Calculated properties

| Compound | Space group | System | Method | Remark | Result |
|---|---|---|---|---|---|
| Ga2AlPAs2 | P3m1 | neutral Ga vacancy (site 1 of 4), 48-atom host supercell, chemical potentials taken from the elemental phases | HSE | doubtful: it includes the strain energy of another functional's geometry | defect formation energy 4.32 eV |
| CrHfCN | Cm | Fe substituting for Cr, 1 in 8 | HSE | - | calculated largest E_g near the Fermi energy 0.310 eV; calculated E_LUMO − E_HOMO 0.310 eV; cell spin magnetic moment 2 Bohr magnetons; maximum site-projected spin moment 2.560 Bohr magnetons |
| As4SeS3Br4 | Cm | - | LDA | - | formation enthalpy -0.51 eV per atom |
| TiSnS4 | P21/c | - | GGA-PBEsol | without LO-TO splitting | ω_max(Γ) 343 cm-1 |
| Y5Ge3 | P63/mcm | Li on the Ge site, 16.7% Li-doped | LDA | - | N(E) within ~0.4 eV of E_F 0.864 states/eV per atom |
| Pd9Ni2Te | P4/mmm | Mn on the Pd site (site 2 of 4), 1/18 substitution | SOGGA11 | doubtful: it includes the strain energy of another functional's geometry | energy of substitution -0.92 eV |
| ZrIr | P21/m | neutral Zr-on-Ir antisite defect (14-fold site), 32 atoms/cell | r²SCAN | - | N(E) within ~0.4 eV of E_F 0.575 states/eV per atom |
| Mg4CoIr3Sn4 | I-42m | - | r²SCAN | - | formation enthalpy -0.30 eV per atom |
| MoSn4S10 | C2/m | sheet, 2 layers | r2SCAN+rVV10 | - | magnetization M 0.13 Bohr magnetons per atom |
| K2SrNiN6O12 | Fm-3 | neutral N vacancy, 44 atoms/cell | PBEsol+U | - | cell spin magnetic moment 5 Bohr magnetons; maximum site-projected spin moment 1.574 Bohr magnetons |
| In4N2AsSb | Pmm2 | neutral Sb-on-As antisite, 32-atom cell | HSE | - | N(E) within ~0.4 eV of E_F 0.158 states/eV per atom |
| Ba2AuN (11-20) surface | R-3m | 10.0 Å thick film | r²SCAN | - | surface energy 0.52 J/m^2 |
| Ca3Ni2Zn2Sb4 | P-3m1 | Hg on the Zn site, 1/6 substitution | r²SCAN | - | energy of substitution 0.66 eV |
| Ti2TaAl3 (010) surface | Cmmm | 5.9 Å thick film | MS-B86bl | - | calculated E_g 0.00 eV |
| Rh3Sn (100) surface | I4/mmm | 7.9 Å thick film | SevenNet-l3i5 (machine-learned potential) | - | surface energy 1.53 J/m^2 |
| ZrTaCo3Ni | R3m | - | PET-OMat-S (machine-learned potential) | - | bulk elastic modulus 189 GPa |
| La2CoSi (11-20) surface | R3m | 6.1 Å thick film | LDA | - | calculated E_g 0.00 eV |
| Ag6SnSb | P4/mmm | Pb on the Sn site, 1/4 substitution | HSE | doubtful | N(E) within ~0.4 eV of E_F 0.237 states/eV per atom |
| In3Ga3As2Sb4 | P3m1 | neutral In vacancy (site 1 of 3), 36 atoms/cell | GGA-PBEsol | doubtful | cell spin magnetic moment 0.101 Bohr magnetons; maximum site-projected spin moment 0.013 Bohr magnetons |
| MnCoFePt5Pd2Ni2 | Pm | - | MACE-MPA-0 (machine-learned potential) | - | arithmetic mean of the Voigt and Reuss shear moduli 74.90 GPa; Young's modulus (Voigt–Reuss–Hill average) 199.6 GPa; max. Γ phonon freq. (computed cell) 263.5 cm-1; mixing enthalpy with respect to Pm MnCoFe6Pd2Ni2 and Pm MnCoPt6Pd2Ni2 8.789 meV atom⁻¹; Poisson's ratio (Voigt–Reuss–Hill average) 0.332; speed of sound (longitudinal, polycrystalline) 4.550 km s⁻¹ |
| Ba2CaAu | P4mm | Sr on the Ba site (9-fold site), 1/16 substitution | r²SCAN | - | N(E) within ~0.4 eV of E_F 0.973 states/eV per atom |
| Si4CGe3 (100) surface | I-42m | 13.1 Å thick film | SG4 | - | electron affinity 4.67 eV |
| Ba3ScBi2O9 | P-3m1 | Ge substituting for Bi, 1 in 4 | SCAN | - | N(E) within ~0.4 eV of E_F 0.073 states/eV per atom |
| BeZnSe2 (110) surface | Pmn21 | 10.2 Å thick film | HSEsol | - | calculated E_g 2.43 eV |